* PtSn<sub>2</sub>S<sub>4</sub>Se<sub>2</sub>, Sb atom occupying a Se lattice site in a sheet, on 1 of 6 sublattice sites: RPBE largest on-site spin moment 0.281 μB
* VF<sub>2</sub> (vanadium fluoride) (space group P4<sub>2</sub>/mnm, No. 136), (001) surface, d<sub>slab</sub> = 4.9 Å: PBE+U largest on-site spin moment 2.669 μB